First-principles data

PET-OMAD-S (machine-learned potential) predicts that Al3 C4 Hf2 (P63/mmc) has a volume of 11.6 A^3/atom. PBE gives As3 Cl3 Sr2 Zr2 (Amm2) a volume of 27.2 A^3/atom.